Calculations on Ga on P's site in zinc-blende InP in F-43m (charge -1, spin 1/2, about C1 symmetry, nucleus: Ga with 4 In at 2.52 to 2.68 Å, part of the defect and with the most spin) with DD-PBE0 on HSE06 geometries yield a N↑ − N↓ in the atom's Voronoi cell of 0.285 electrons. With HSE06, we obtain for a substitutional Ga dopant next to a substitutional Pt dopant in diamond cubic elemental silicon (charge 0, spin 1/2, about Cs symmetry, nucleus: Si with 4 Si at 2.35 to 2.36 Å, 5.88 Å from the atom with the most spin, mean of 2 alike) a N↑ − N↓ in the atom's Voronoi cell of 0.029 electrons, a N_s↑ − N_s↓ in the atom's PAW sphere of 0.003 electrons, a net p-electron spin within the atom's projector augmented-wave sphere of 0.011 electrons and a d-projected spin magnetization within the atom's PAW sphere of 0.001 electrons.